Simulation summary

ordered Pt₂Ge₀.₅Si₀.₅ (space group C2/m, no. 12), substitutional In on the Si site (In_Si), 1/4 substitution by PBE (remark: doubtful) => substitution energy E_sub 1.75 eV
Sn₃Se₂S₂O₂, nanosheet by PBE (remark: doubtful: it includes the strain energy of another functional's geometry) => mixing energy relative to isostructural Sn₃Se₄S₂ and Sn₃S₂O₄ sheets 22.95 meV per atom
ordered AlP₀.₇₅As₀.₂₅ (space group R3m, no. 160), (112̄0) facet, 5.9 Å thick layer by PBEsol => γ_surf 0.99 J/m^2
HfZrSi2O8 (space group I-4m2), neutral Si vacancy (site 2 of 2), 36-atom cell, from the pure elements by MACE-MPA-0 (machine-learned potential) => E_f 14.38 eV